Calculated properties

We ran HSE06 on r2SCAN+rVV10 geometries on a Pca2_1 Hf0.5Zr0.5O2 (001) slab in vacuum (8 cation layers) (polar along c, alternating Hf/Zr cation planes, 26 Å² surface cell with 2 H2O added per face, faces named after the polarization direction as cut) (remark: the same calculation in r2SCAN+rVV10 missed its lab check; the film left that phase as it relaxed, and what it became depends on the search; rough, as the bare film leaves this phase) and found that its E_ads per H2O on the clean slab (negative if exothermic) is -1.210 eV. When a Pca2_1 ZrO2 (100) slab in vacuum (6 cation layers) (polar axis [001], H2O-covered surfaces (1 H2O/26 Å² each)) is calculated with LDA on r2SCAN+rVV10 geometries (remark: the same calculation in r2SCAN+rVV10 missed its lab check; the bare film is only metastable), the E_ads per H2O on the clean slab (negative if exothermic) is -2.353 eV.